Simulation summary

r²SCAN gives hexagonal CoRbBr3 (P6_3/mmc) a current spin polarization along the optimal direction of 0.0 %, a maximal altermagnetic spin-splitting energy of 0.00 eV, a mean altermagnetic band splitting of 0.000 eV and an energy of the lowest non-altermagnetic order relative to the lowest altermagnetic order of -357.9 meV per magnetic atom.

r²SCAN+U predicts that eldfellite-type NaVS2O8 has a current spin polarization along the optimal direction of 0.0 %, a maximal altermagnetic spin-splitting energy of 0.00 eV and a mean altermagnetic band splitting of 0.000 eV.

r²SCAN+U+rVV10 gives cubic VF3 (Fd-3m) a current spin polarization along the optimal direction of 0.0 %, a maximal altermagnetic spin-splitting energy of 0.00 eV, a mean altermagnetic band splitting of 0.000 eV and an energy of the lowest non-altermagnetic order relative to the lowest altermagnetic order of -15.9 meV per magnetic atom.

r²SCAN+rVV10 predicts that orthorhombic Mn3Rb2Se4 (Ibam) has a current spin polarization along the optimal direction of 0.0 %, a maximal altermagnetic spin-splitting energy of 0.00 eV and a mean altermagnetic band splitting of 0.000 eV.

r²SCAN+U predicts that triclinic TcCoSr2O6 (P-1) has a current spin polarization along the optimal direction of 0.0 %, a maximal altermagnetic spin-splitting energy of 0.00 eV and a mean altermagnetic band splitting of 0.000 eV.

r²SCAN+U gives CrO (P42/mmc) a current spin polarization along the optimal direction of 0.0 %, a maximal altermagnetic spin-splitting energy of 0.00 eV, a mean altermagnetic band splitting of 0.000 eV and an energy of the lowest non-altermagnetic order relative to the lowest altermagnetic order of -226.0 meV per magnetic atom.

r²SCAN+U predicts that tetragonal FeSbO4 (P-42_1m) has a current spin polarization along the optimal direction of 0.0 %, a maximal altermagnetic spin-splitting energy of 0.00 eV, a mean altermagnetic band splitting of 0.000 eV and an energy of the lowest non-altermagnetic order relative to the lowest altermagnetic order of -1.0 meV per magnetic atom.

r²SCAN+U predicts that NaVO2 (R-3m) has a current spin polarization along the optimal direction of 0.0 %, a maximal altermagnetic spin-splitting energy of 0.00 eV and a mean altermagnetic band splitting of 0.000 eV.

r²SCAN+U gives monoclinic NiMnO5P (C2/c) a current spin polarization along the optimal direction of 0.0 %, a maximal altermagnetic spin-splitting energy of 0.00 eV, a mean altermagnetic band splitting of 0.000 eV and an energy of the lowest non-altermagnetic order relative to the lowest altermagnetic order of -15.1 meV per magnetic atom.

r²SCAN gives pyrite-type NiSe2 (Pa-3) a current spin polarization along the optimal direction of 0.0 %, a maximal altermagnetic spin-splitting energy of 0.00 eV, a mean altermagnetic band splitting of 0.000 eV and an energy of the lowest non-altermagnetic order relative to the lowest altermagnetic order of -1.9 meV per magnetic atom.

r²SCAN+rVV10 gives tetragonal Mn4CsSbP2 (P4mm) a current spin polarization along the optimal direction of 75 %, a maximal altermagnetic spin-splitting energy of 0.54 eV, a mean altermagnetic band splitting of 0.196 eV and an energy of the lowest non-altermagnetic order relative to the lowest altermagnetic order of 0.8 meV per magnetic atom.

r²SCAN predicts that hexagonal CrKH3 (P6_3/mmc) has a current spin polarization along the optimal direction of 0.0 %, a maximal altermagnetic spin-splitting energy of 0.00 eV, a mean altermagnetic band splitting of 0.000 eV and an energy of the lowest non-altermagnetic order relative to the lowest altermagnetic order of -364.7 meV per magnetic atom.

r²SCAN predicts that Cs3MnH5 (I4/mcm) has a current spin polarization along the optimal direction of 0.0 %, a maximal altermagnetic spin-splitting energy of 0.00 eV and a mean altermagnetic band splitting of 0.000 eV.

r²SCAN+U gives quadruple perovskite Cr4Cu3YO12 a current spin polarization along the optimal direction of 0.0 %, a maximal altermagnetic spin-splitting energy of 0.00 eV, a mean altermagnetic band splitting of 0.000 eV and an energy of the lowest non-altermagnetic order relative to the lowest altermagnetic order of -38.4 meV per magnetic atom.

r²SCAN predicts that tetragonal NbRuO4 (I4_1md) has a current spin polarization along the optimal direction of 0.0 %, a maximal altermagnetic spin-splitting energy of 0.00 eV, a mean altermagnetic band splitting of 0.000 eV and an energy of the lowest non-altermagnetic order relative to the lowest altermagnetic order of -21.2 meV per magnetic atom.

r²SCAN gives tetragonal FeCaN (P4_2/mmc) a current spin polarization along the optimal direction of 0.0 %, a maximal altermagnetic spin-splitting energy of 0.00 eV and a mean altermagnetic band splitting of 0.000 eV.